amorphous Al2O3 with 7.2 OH per nm², reaction O-H* + AlMe2(OiPr) → O-AlMe2* + iPrOH (AlMe2(OiPr) = isopropoxodimethylaluminium) at a full inhibitor layer of aniline (bound by aniline + OH* → C6H6N* + H2O; 4.5 per nm²), 1.11 nm² cell, gas at 10 Pa
functional: transition-state theory on r2SCAN+rVV10
remark: not checked against measurements; a higher saddle may lie on the way; one patch of a glass that a learned potential made; the slab has a lower form; with estimated vibrations
log10 of the site-normalized net reaction rate in s⁻¹ at 150 °C, with competing channels neglected: -31.0
log10 of the site-normalized net reaction rate in s⁻¹ at 250 °C, with competing channels neglected: -25.6
log10 of the site-normalized net reaction rate in s⁻¹ at 350 °C, with competing channels neglected: -21.9

bare ruthenium(0001), reaction [C4H10O3P]H* + Hf(MeCp)2Me(OMe) → [C4H10O3P]Hf(MeCp)2(OMe)* + CH4 (Hf(MeCp)2Me(OMe) = methoxo(methyl)bis(methylcyclopentadienyl)hafnium) at a full inhibitor layer of butylphosphonic acid (bound by BuPO3H2 → PC4H10O3* + ½ H2; 5.7 per nm²), less one molecule per cell,, at a gas pressure of 10 Pa, in a 1.57 nm² simulation cell
functional: transition-state theory on r2SCAN+rVV10
remark: not checked against measurements; from a constrained structure, not a true saddle; the final products' energy is unknown; the reference layer relaxed to a lower form; with estimated vibrations
log10 of the site-normalized net reaction rate in s⁻¹ at 150 °C, with competing channels neglected: -41.7
log10 of the site-normalized net reaction rate in s⁻¹ at 250 °C, with competing channels neglected: -34.6
log10 of the site-normalized net reaction rate in s⁻¹ at 350 °C, with competing channels neglected: -29.7

methyl-terminated amorphous SiO2 with residual OH (2.8 Si-CH3 and 1.4 OH per nm²), a model of SiOCH, reaction O-H* + Ru(EtCp)(NC4H4) → O-Ru(NC4H4)* + EtCpH (Ru(EtCp)(NC4H4) = (ethylcyclopentadienyl)(pyrrolyl)ruthenium), at a gas pressure of 10 Pa, in a 1.45 nm² simulation cell
functional: transition-state theory on optB88-vdW//r2SCAN+rVV10
remark: r2SCAN+rVV10 missed its lab check on sticking probabilities; a lower path may exist; one patch of a glass that a learned potential made; the product can fall back, so it assumes a further step that takes 1 s; the slab may have a lower form; with estimated vibrations
log10 of the site-normalized net reaction rate in s⁻¹ at 150 °C, with competing channels neglected: -16.5
log10 of the site-normalized net reaction rate in s⁻¹ at 250 °C, with competing channels neglected: -15.9
log10 of the site-normalized net reaction rate in s⁻¹ at 350 °C, with competing channels neglected: -13.4
log10 of the site-normalized net reaction rate in s⁻¹ at 450 °C, with competing channels neglected: -11.3

a-Si3N4 with an areal density of 4.3 per nm² for NH2 and 4.3 per nm² for NH, reaction N-H* + HfI4 → N-HfI3* + HI at a full inhibitor layer of acetylacetone (enol) (bound by Hacac + NH2* → C5H7O2* + NH3; 3.4 per nm²), less one molecule per cell,, at a gas pressure of 10 Pa, in a 1.16 nm² simulation cell
functional: transition-state theory on r2SCAN+rVV10
remark: not checked against measurements; from a constrained structure, not a true saddle; its edge-sharing tetrahedra may be unusually reactive; one patch of a glass that a learned potential made; the slab has a lower form; with estimated vibrations
log10 of the site-normalized net reaction rate in s⁻¹ at 150 °C, with competing channels neglected: -25.2
log10 of the site-normalized net reaction rate in s⁻¹ at 250 °C, with competing channels neglected: -18.2
log10 of the site-normalized net reaction rate in s⁻¹ at 350 °C, with competing channels neglected: -14.6

bare tungsten(110), reaction HfCp(NMe2)3 → Hf(C5H5)(NMe2)2* + NMe2* (HfCp(NMe2)3 = (cyclopentadienyl)tris(dimethylamido)hafnium) at a full inhibitor layer of 2,2,6,6-tetramethyl-3,5-heptanedione (enol) (bound by Hthd → C11H19O2* + ½ H2; 1.3 per nm²), at a gas pressure of 10 Pa, in a 1.48 nm² simulation cell
functional: transition-state theory on optB88-vdW//r2SCAN+rVV10
remark: not checked against measurements; from a constrained structure, not a true saddle; the final products' energy is unknown; the inhibitors move aside, over an unknown barrier; with estimated vibrations
log10 of the site-normalized net reaction rate in s⁻¹ at 150 °C, with competing channels neglected: -36.8
log10 of the site-normalized net reaction rate in s⁻¹ at 250 °C, with competing channels neglected: -31.2
log10 of the site-normalized net reaction rate in s⁻¹ at 350 °C, with competing channels neglected: -27.3

bare molybdenum(110), reaction Al(iBu)3 → Al(iBu)2* + iBu* (Al(iBu)3 = triisobutylaluminium), at a gas pressure of 10 Pa, in a 1.54 nm² simulation cell
functional: transition-state theory on optB88-vdW//r2SCAN+rVV10
remark: r2SCAN+rVV10 missed its lab check on sticking probabilities
log10 of the site-normalized net reaction rate in s⁻¹ at 150 °C, with competing channels neglected: 4.3
log10 of the site-normalized net reaction rate in s⁻¹ at 250 °C, with competing channels neglected: 4.2
log10 of the site-normalized net reaction rate in s⁻¹ at 350 °C, with competing channels neglected: 4.2
log10 of the site-normalized net reaction rate in s⁻¹ at 450 °C, with competing channels neglected: 4.1

Cu2O(100) with 5.6 bridging OH/nm² (model of native copper oxide), reaction RuCp2 → C10H9Ru* + H* (by C-H scission, and then H2O leaves to the gas, taking the surface's OH with it; RuCp2 = bis(cyclopentadienyl)ruthenium), at a gas pressure of 10 Pa, in a 1.43 nm² simulation cell
functional: transition-state theory on r2SCAN+rVV10
remark: this method missed its lab check on sticking probabilities; a lower path may exist; an upper limit
log10 of the site-normalized net reaction rate in s⁻¹ at 150 °C, with competing channels neglected: -6.4
log10 of the site-normalized net reaction rate in s⁻¹ at 250 °C, with competing channels neglected: -5.2
log10 of the site-normalized net reaction rate in s⁻¹ at 350 °C, with competing channels neglected: -4.3
log10 of the site-normalized net reaction rate in s⁻¹ at 450 °C, with competing channels neglected: -3.6

bare copper(111), reaction [C5H4N]* + HfCp(NMe2)3 → NMe2* + [C5H4N]Hf(C5H5)(NMe2)2* (HfCp(NMe2)3 = (cyclopentadienyl)tris(dimethylamido)hafnium) at a full inhibitor layer of pyridine (bound by pyridine → C5H4N* + ½ H2; 4.7 per nm²), less one molecule per cell,, at a gas pressure of 10 Pa, in a 1.48 nm² simulation cell
functional: transition-state theory on r2SCAN+rVV10
remark: not checked against measurements; a surface atom is drawn up, over an unknown barrier; from a constrained structure, not a true saddle; the final products' energy is unknown; with estimated vibrations
log10 of the site-normalized net reaction rate in s⁻¹ at 150 °C, with competing channels neglected: -33.2
log10 of the site-normalized net reaction rate in s⁻¹ at 250 °C, with competing channels neglected: -27.4
log10 of the site-normalized net reaction rate in s⁻¹ at 350 °C, with competing channels neglected: -23.3